Computed values

Formula & Case & Theory & Remark & Result \\
\hline
OH-terminated amorphous SiO2 (4.1 OH nm⁻²) & TiI4 adsorbed, lateral cell area: 1.45 nm² & transition-state theory on HSE06-D3(BJ)//r2SCAN+rVV10 & not checked against measurements; one patch of a glass that a learned potential made; the slab has a lower form & activation energy for molecular desorption from the Arrhenius equation at 250 °C 0.99 eV; log10 of the rate constant for non-dissociative desorption in s⁻¹ at 150 °C 6.5; log10 of the rate constant for non-dissociative desorption in s⁻¹ at 250 °C 8.8; log10 of the rate constant for non-dissociative desorption in s⁻¹ at 350 °C 10.3; log10 of the rate constant for non-dissociative desorption in s⁻¹ at 450 °C 11.4 \\
a-Si3N4 slab terminated by NH2 (4.3 nm⁻²) and NH (4.3 nm⁻²) & pentakis(dimethylamido)tantalum adsorbed, lateral cell area: 1.16 nm² & transition-state theory on rev-vdW-DF2//r2SCAN+rVV10 & not checked against measurements; one patch of a glass that a learned potential made; the slab has a lower form & activation energy for molecular desorption from the Arrhenius equation at 250 °C 0.77 eV; log10 of the rate constant for non-dissociative desorption in s⁻¹ at 150 °C 9.8; log10 of the rate constant for non-dissociative desorption in s⁻¹ at 250 °C 11.6; log10 of the rate constant for non-dissociative desorption in s⁻¹ at 350 °C 12.8 \\